Calculated properties

N12 gives Ba2SrAl2SnSe9 [P-3m1] a ΔEf of -0.9 eV/atom. r2SCAN+SOC predicts that ordered Ta0.5Nb0.5Sn2 [I422] (+4.5% isotropic strain within the (110) plane) has a density of electronic states g(E) within roughly 0.2 eV on either side of the Fermi level of 0.586 states/eV per atom. DFT-LDA predicts that Sr2SnTe3 [P-3m1] has a conduction-band effective mass of 0.21 m_e. WC predicts that Nb2Fe3Sn2 [R3m] has a directionally averaged hole effective mass (harmonic mean) of 1.143 m_e. HSE06+D3(BJ) gives C20H16Br4FeS8Se8 [P-1] (+1% uniaxial deformation along [010], cell otherwise fixed) a maximum spin magnetic moment on a single atom of 4.027 μB. r2SCAN meta-GGA gives ordered Ba0.5Ca1.5Rh3Cu [R3m] a density of electronic states g(E) within roughly 0.4 eV on either side of the Fermi level of 0.835 states/eV per atom. DFT-LDA gives ordered Ge0.6Sn0.4Se0.2Te0.8 [Imm2] a computed VBM–CBM gap of 0.0 eV. MACE-MPA-0 (machine-learned potential) gives CsInBiH [P3m1] (-2% isotropic strain within the (0001) plane) a volume of 33 Å3/atom. DFT-LDA gives C6H2B2Cl2O4 [P-1] (remark: doubtful) a directionally averaged hole effective mass (harmonic mean) of 1.670 m_e. PET-OMat-S (machine-learned potential) gives Co4Ag3In3Sn2 [R3m] (remark: not the ground state; without LO-TO splitting) a highest optical phonon frequency at Γ of 215 cm-1. r2SCAN+D3(BJ) gives VSn2S6 [C2/m] a ΔEf of -0.7 eV/atom. PET-MAD-S 1.6 (machine-learned potential) predicts that CaMg5GaSn [C2/c] has a ΔEf of -0.2 eV/atom. SCAN0 gives Sr3Mg2Ag2Bi4 [P-3m1] (+2.4% isotropic strain within the (0001) plane) a computed VBM–CBM gap of 0.6 eV. rVV10 predicts that C10H10Br2N2Pd [C2/m] (remark: doubtful) has a conduction-band effective mass of 1.29 m_e. PBEsol+DMFT predicts that Pd3InSn2 [P6/mmm] (P6/mmm ordered phase, 60% dissimilar pairs) has a largest paramagnetic-state d-shell local moment at long times of 0.009 μB, a maximum equal-time d-shell moment of 0.686 μB and a mass enhancement factor of 1.012. DFT (PBEsol) predicts that ε-FeSi [P213] (-1.5% uniaxial strain along [110]) has a volume of 11 Å3/atom. HSE06+D3 gives AlSCl [R3m] (+0.8% strain applied along the [11-20] axis) a photon energy at which the absorption coefficient reaches 10 μm⁻¹ of 6.068 eV, a 589 nm reflectivity of 10.02 %, a n at 589 nm of 1.926, an extinction coefficient k at 589 nm of 0.000, a n at 193 nm of 2.705 and an extinction coefficient k at 193 nm of 0.285. HSE06 hybrid DFT gives FrAuCu2S2 [C2/m] a computed VBM–CBM gap of 2.4 eV. HSE06 hybrid DFT gives In3Al2BP6 [P3m1] (under an applied pressure of 3 GPa) a computed min. direct gap of 0.620 eV. DFT (PBEsol) predicts that Zn8S5Se2Te [P3m1] (+1.5% biaxial strain in the (0001) plane) has a volume of 21 Å3/atom. rev-vdW-DF2 gives HgF [I4/mmm] (at 1 GPa) a computed min. direct gap of 2.415 eV. DFT (PBEsol) gives BaRh3Sn2 [P6/mmm] (-3% isotropic strain within the (11-20) plane) an average in-plane stress (tensile positive) of -8.225 GPa. HSE06 hybrid DFT predicts that BaHfPb2O6 [F-43m] has a computed VBM–CBM gap of 4.0 eV. mTASK predicts that a 2D sheet of Ge2Bi2Se5 (+0.5% equibiaxial in-plane strain) has an electron affinity χ of 4.2 eV.